According to r²SCAN, S<sub>3</sub>ScZr (P2<sub>1</sub>/m) has a plasma frequency of 2.50 eV, a rms Fermi velocity of 2.94 ×10⁵ m/s, a resistivity times mean free path of 24.4 ×10⁻¹⁶ Ω m², a lowest plasma frequency of 1.13 eV, a highest plasma frequency of 3.61 eV and a resistivity times mean free path along best axis of 12.5 ×10⁻¹⁶ Ω m².

According to r²SCAN, D022-TiGa3 (I4/mmm) has a mean interband ε2 from 800 to 2500 nm of 16.

At the r²SCAN+rVV10 level, LuNO<sub>4</sub> (Aem2) shows a hole density of states mass of 4.1 m_e, an effective density of valence states at 300 K of 2.1e+20 per cm³ and a distance to the next valence band of 0.10 eV.

At the r²SCAN+U level, BaMn<sub>2</sub>O<sub>8</sub>V<sub>2</sub> (I4<sub>1</sub>/acd) shows a gap slope with pressure of -48.8 meV/GPa, a theoretical gap slope with log volume of 4.15 eV, a theoretical least direct gap slope with log volume of 4.22 eV, a log moment slope with log volume of 0.12 and a hydrostatic bulk modulus of 85.0 GPa.

According to r²SCAN, LiCa2ScSe4 (P2/m) has an electron mass (along b) of 0.34 m_e, an electron mass (along [101]) of 0.43 m_e and an electron mass (along [10−1]) of 6.5 m_e.

According to r²SCAN+rVV10, Ba<sub>2</sub>IrS (P2<sub>1</sub>/m) has a states at Fermi level with spin-orbit coupling of 0.24 per eV per atom.

At the r²SCAN level, LiSi (I41/a) shows a reflectance (450 nm) of 52 %, a reflectance (550 nm) of 53 %, a reflectance (633 nm) of 51 % and a reflectance (650 nm) of 51 %.

At the HSE level, CaMoO<sub>5</sub>Si (C2/c) shows a theoretical least direct gap of 1.53 eV.

At the r²SCAN+rVV10 level, CeK<sub>2</sub>SbSe<sub>4</sub> (P2/m) shows a volume of 30.0 Å³ per atom.

According to r²SCAN, Cr3PtB3 (Cmcm) has a shear modulus of 132 GPa, a Young's modulus of 317 GPa, a Poisson ratio of 0.20, a density of 8.90 g/cm³, a hydrostatic bulk modulus of 175 GPa and a universal anisotropy index of 0.58.

At the r²SCAN level, La2Cu5Ga3 (Ibam) shows a states at the Fermi level of 0.72 per eV per atom.

According to r²SCAN, Al<sub>2</sub>GePd<sub>8</sub> (C2/m) has a mean Bader basin volume (Pd) of 17.4 Å³, a mean Bader basin volume (Al) of 5.7 Å³ and a mean Bader basin volume (Ge) of 12.8 Å³.

According to r²SCAN+rVV10 shifted to the HSE06 gap, C11H16Cu3N6OS3 (P-1) has a theoretical onset above band gap of 0.02 eV, an onset of direct absorption at 10 per μm of 2.90 eV, a direct absorption at 589 nm of 0.00 per μm and an efficiency of an ideal solar cell 0.5 μm thick by direct absorption of 10.7 %.

According to r²SCAN, VFeCoSi (F-43m) has an elastic constant (C11) of 339 GPa, an elastic constant (C12) of 193 GPa and an elastic constant (C44) of 153 GPa.

At the r²SCAN level, Bi25GaO39 (P1) shows an elastic constant (C24) of 1.4 GPa, an elastic constant (C25) of 1.5 GPa, an elastic constant (C26) of 13.6 GPa, an elastic constant (C34) of 4.6 GPa, an elastic constant (C35) of 0.2 GPa and an elastic constant (C36) of -6.1 GPa.

At the r²SCAN level, Ni3PtAl4 (R3) shows a states at the Fermi level of 0.23 per eV per atom.

According to r²SCAN+rVV10, BaSiTe3 (P-1) has an electron density of states mass of 1.7 m_e, an effective density of conduction states at 300 K of 5.7e+19 per cm³, a distance to the next conduction band of 0.31 eV, a hole mass of 0.71 m_e, a hole density of states mass of 1.8 m_e and an effective density of valence states at 300 K of 6e+19 per cm³.

According to r²SCAN+rVV10, BaCaCdP<sub>2</sub> (Cmc2<sub>1</sub>) has an electron mass (along a) of 0.18 m_e, an electron mass (along c) of 0.89 m_e and an electron mass (along b) of 1.2 m_e.

At the r²SCAN + spin-orbit coupling level, Na2Al2SnO6 (P-31m) shows a valence spin splitting of 0.00 meV, a valence spin splitting coefficient α of 0.00 eV Å, a conduction spin splitting of 0.00 meV and a conduction spin splitting coefficient α of 0.00 eV Å.

At the r²SCAN level, rock-salt chromium nitride (Fm-3m) shows an electron density of states mass of 0.54 m_e, an effective density of conduction states at 300 K of 1e+19 per cm³, a distance to the next conduction band of its spin of 0.00 eV, a hole mass of 1.0 m_e, a hole density of states mass of 2.9 m_e and an effective density of valence states at 300 K of 1.2e+20 per cm³.

At the r²SCAN level, α-dysprosium(III) sulfide shows a mean Bader charge (Dy) of 1.96 e and a mean Bader charge (S) of -1.31 e.

At the r²SCAN+rVV10 level, C16H10F4I2N6O2 (P-1) shows an electrons per atom (filled shells, C 2p) of 2.4, a band centre from the valence band top (filled shells, C 2p) of -5.56 eV, an electrons per atom (filled shells, H 1s) of 0.6, a band centre from the valence band top (filled shells, H 1s) of -6.61 eV, an electrons per atom (filled shells, O 2p) of 4.7 and a band centre from the valence band top (filled shells, O 2p) of -2.96 eV.

At the r²SCAN level, Au<sub>3</sub>Rh<sub>2</sub>Y<sub>3</sub> (P-62m) shows a shear modulus of 37.2 GPa, a Young's modulus of 100 GPa, a Poisson ratio of 0.35, a density of 10.7 g/cm³, a hydrostatic bulk modulus of 109 GPa and a universal anisotropy index of 0.08.

According to r²SCAN, Al<sub>13</sub>Mo<sub>2</sub> (P-1) has a plasma frequency of 3.43 eV, a rms Fermi velocity of 5.52 ×10⁵ m/s, a resistivity times mean free path of 25.4 ×10⁻¹⁶ Ω m², a lowest plasma frequency of 2.48 eV, a highest plasma frequency of 4.48 eV and a resistivity times mean free path along best axis of 16.6 ×10⁻¹⁶ Ω m².

At the r²SCAN level, Na4ScIn3S8 (R-3m) shows a volume of 20.8 Å³ per atom.

At the r²SCAN level, Ni<sub>5</sub>Pt<sub>7</sub> (Pmm2) shows a net moment of 0.56 μB per atom.

According to r²SCAN+rVV10, As<sub>4</sub>Ba<sub>5</sub>Sr (Immm) has an energy of formation of -1.25 eV per atom.

According to r²SCAN+rVV10 shifted to the HSE06 gap, BrCl<sub>2</sub>Y (C2/m) has a refractive index at 589 nm (at 17° from c) of 1.78, a refractive index at 589 nm (at 36° from a) of 1.82 and a refractive index at 589 nm (along b) of 1.83.

At the r²SCAN level, Co<sub>4</sub>Si<sub>10</sub>Y<sub>5</sub> (P4/mbm) shows a mean Bader charge (Y) of 1.64 e, a mean Bader charge (Co) of -0.87 e and a mean Bader charge (Si) of -0.47 e.

According to r²SCAN+U, GdMoO<sub>6</sub>Ra<sub>2</sub> (I4/mmm) has an electron density of states mass of 1.7 m_e, an effective density of conduction states at 300 K of 5.7e+19 per cm³, a distance to the next conduction band of its spin of 0.27 eV, a hole mass of 5.0 m_e, a hole density of states mass of 9.1 m_e and an effective density of valence states at 300 K of 6.9e+20 per cm³.

According to r²SCAN, Ca<sub>2</sub>InSn<sub>5</sub> (Pbam) has a nearest neighbours (In–Sn) of 3.30 Å and a nearest neighbours (Ca–Sn) of 3.33 Å.

According to r²SCAN, ZrPdCu2 (Cmcm) has a unscreened plasma energy of free electrons of 3.56 eV, a least unscreened plasma energy over polarisations of 2.39 eV, a lowest plasmon of 13.76 eV, a sunlight absorbed by an opaque piece of 45 %, a daylight through a 10 nm film of 18 % and a width of hyperbolic range of 0.00 eV.